Computed values

SOGGA predicts that monoclinic Sn₄H₈N₂S₂ [C2/c] has a theoretical minimum direct band gap of 1.706 eV. SCAN gives tetragonal CaSeO₄ [I4₁/a] a cell volume per atom of 12.3 Å3/atom.